Computed values

Crystal	Space group	Case	Functional	Remark	Result
HgTl2PbCl4	C2/m, monoclinic	-3% biaxial strain in the (100) plane	r2SCAN+SOC	-	volume 30 Å³ per atom
Cr6ZnSi	P4/mmm, tetragonal	-	rMS-RPBEl	doubtful	net moment 0.7 μB per atom